Simulation summary

## Sn2Mo2Se3Te5 (P3m1, no. 156)
DFT (PBE) results
calculated band gap: 0.00 eV